{"compound": "V_O–2H complex near the interface of m-HfO2(001) on a-SiO2", "system": "1.5 Å into the monoclinic HfO2 from interface 1", "method": "HSE06", "remark": "one site in one model; a lower state of another sort isn't counted; not checked against measurements", "binding energy (positive if bound) relative to 2 separate atoms of interstitial H 4.7 Å into the monoclinic HfO2 (Fermi level at mid-gap of monoclinic HfO2) [eV]": 1.97}